Computed values

1. the aqueous reaction H2O + H8O7Si5 (SMILES O[Si]12O[SiH2]O[SiH](O[SiH2]O1)O[SiH2]O2) → H10O8Si5 (SMILES O[SiH2]O[SiH]1O[SiH2]O[Si](O)(O)O[SiH2]O1), undissociated molecules at 1 mol/L in pure water, no explicit solvent: r2SCAN-D4/SMD//B3LYP-D4 (remark: checked against only a few measurements) ΔG of reaction (25 °C) 13.5 kJ/mol
2. reaction H₂O₂ + GeF(OH)₃ → HF + Ge(OH)₃(OOH) in aqueous solution, undissociated molecules at 1 mol/L in pure water, no explicit solvent: ωB97M-V/SMD//B3LYP-D4 (remark: checked against only a few measurements; the continuum hydrates HF too weakly) ΔG of reaction (25 °C) 43.3 kJ/mol, E_el(products) − E_el(reactants) 40.0 kJ/mol